Simulation summary

reduced-density amorphous InGaZnO4 (ρ = 4.75 g cm⁻³), In atom (with a share of the trapped electrons; neighbours O at 2.03, 2.12 and 2.18 Å; nearest metal Ga at 2.83 Å; 3.03 Å from the defect) at interstitial H (charge -1; as a hydroxyl; nearest metals Ga at 2.6 Å, In at 2.9 Å, In at 3.0 Å, Ga at 3.8 Å and Zn at 3.8 Å)
functional: HSE06 ΔSCF on r2SCAN geometries
remark: not checked against measurements; a learned potential made the glass; metals trap two of the electrons, and in HSE06 such forms are almost never as stable as charge +1; without the cell's charged background, about 0.2 eV higher per unit of positive charge
core-level In 3d binding-energy shift (relative to its element's mean in the defect-free film): -0.59 eV